Formula	System	Method	Remark	Saddle-point energy with respect to the gaseous reactant [eV]
surface reaction NH3(ad) → NH2(ad) + H(ad) on ethylbenzene-modified Mo(110) (1.7 molecules nm⁻²)	1.75 nm² cell, PhEt: ethylbenzene	r²SCAN+rVV10//rev-vdW-DF2	the same calculation in rev-vdW-DF2 missed its lab check on clean surfaces' barriers; the search may have missed a lower arrangement of the layer; any barrier to entering the layer is left out	-0.22
reaction Ru(cymene)(chd)* → Ru(cyclo[CH2CHCHCHCHCH])(cymene)* + H* on Ru(0001) precovered with 5.7 NH per nm²	1.59 nm² cell, chd: 1,3-cyclohexadiene, cymene: p-cymene	optB88-vdW//rev-vdW-DF2	the same calculation in rev-vdW-DF2 missed its lab check on clean surfaces' barriers; any barrier to entering the layer is left out	-0.35